| crystal | space group | case | method | remark | result |
|---|---|---|---|---|---|
| Sb4S3Te3 | Cm | - | PBE+D3(BJ) | doubtful: the gap is so narrow that the bands may be inverted | harmonic mean of the directional hole effective masses 0.144 mₑ |
| Ga1 In1 S3 | Cm | - | DFT (PBEsol) | - | harmonic mean of the directional hole effective masses 1.201 mₑ |
| Ga1 In1 Se2 | P6₃mc | nanosheet, layer count 3 | PBE+D3(BJ) | doubtful | harmonic mean of the directional hole effective masses 1.641 mₑ |
| YSiGeTaO8 | I-4 | - | DFT (PBEsol) | - | harmonic mean of the directional hole effective masses 1.530 mₑ; modulus of rigidity (Hill average) 80.91 GPa; E_VRH 216.0 GPa; second-order elastic constant C11 381.9 GPa; second-order elastic constant C12 204.1 GPa; second-order elastic constant C13 132.4 GPa |
| Hf1 S1 Se5 Zr2 | Cm | - | PBE+D3(BJ) | doubtful: the gap is so narrow that the bands may be inverted | harmonic mean of the directional hole effective masses 0.418 mₑ |
| Cd1 O2 Pb1 | P4mm | - | r2SCAN meta-GGA | - | harmonic mean of the directional hole effective masses 0.969 mₑ |
| H2Zn4AsPO10 | P1 | - | DFT (PBE) | doubtful | harmonic mean of the directional hole effective masses 3.169 mₑ |
| Se1 Te1 W1 | P6₃mc | - | DFT-LDA | - | harmonic mean of the directional hole effective masses 1.012 mₑ |
| Pb8 S7 Se1 | - | nanosheet | optB88-vdW | - | harmonic mean of the directional hole effective masses 0.195 mₑ |
| Al1 In1 N6 Sc2 Y2 | C2 | - | mBJ | - | harmonic mean of the directional hole effective masses 0.655 mₑ |
| Pb3 S1 Se1 Te1 | P3m1 | - | DFT (PBEsol) | doubtful | harmonic mean of the directional hole effective masses 0.104 mₑ |
| Ga2 Se1 Te1 | R3m | nanosheet, layer count 2 | revPBE+D3(BJ) | - | harmonic mean of the directional hole effective masses 0.210 mₑ |
| Li2 Nb1 O6 Ta1 | C2 | - | DFT (PBEsol) | doubtful | harmonic mean of the directional hole effective masses 1.435 mₑ |
| In3Al3P3SbAs2 | P31m | - | DFT-LDA | - | harmonic mean of the directional hole effective masses 0.163 mₑ; InAlPAs–InAlPSb mixing energy (P3m1 endmembers as reference) 0.805 meV atom⁻¹ |
| Hf2ZrS3Se3 | Cm | - | DFT-LDA | - | harmonic mean of the directional hole effective masses 0.335 mₑ |
| WMoS2Se2 | Pm | sheet, 2 layers | DFT-LDA | - | harmonic mean of the directional hole effective masses 1.032 mₑ |
| Bi4 S3 Te3 | - | nanosheet | DFT (PBE) | doubtful | harmonic mean of the directional hole effective masses 0.296 mₑ |
| Al10 B1 Ga1 N12 | P1 | - | DFT (PBE) | - | harmonic mean of the directional hole effective masses 0.711 mₑ; GaAl₅N₆–BAl₅N₆ mixing energy (Cm endmembers as reference) 12.30 meV atom⁻¹ |
| Al2 Ga1 In1 O6 | R3 | - | DFT (PBEsol) | doubtful | harmonic mean of the directional hole effective masses 1.905 mₑ |
| Al4 Cd1 O8 Zn1 | F4̄3m | - | DFT (PBE) | - | harmonic mean of the directional hole effective masses 0.882 mₑ; modulus of rigidity (Hill average) 78.98 GPa; E_VRH 206.7 GPa; maximum phonon frequency at Γ (simulation cell) 796.9 1/cm; ZnAl₂O₄–CdAl₂O₄ mixing energy (Fd3̄m endmembers as reference) 15.74 meV atom⁻¹; Hill-averaged Poisson ratio 0.309 |
| O4 Sc1 Ta1 | Cmc2₁ | - | DFT (PBE) | doubtful | harmonic mean of the directional hole effective masses 1.488 mₑ |
| Bi1 Sb1 Te3 | P2/m | nanosheet, layer number N = 1 | PBE+D3(BJ) | - | harmonic mean of the directional hole effective masses 0.261 mₑ |
| 2H-CdI₂ | - | nanosheet, layer number N = 1 | PBEsol+D3(BJ) | - | harmonic mean of the directional hole effective masses 0.667 mₑ |
| In4 S1 Se3 | C2/m | nanosheet, layer count 2 | revPBE+D3 | - | harmonic mean of the directional hole effective masses 3.431 mₑ |